Computed values

- LuInI6 (space group C2): HSE06 theoretical energy band gap 2.4 eV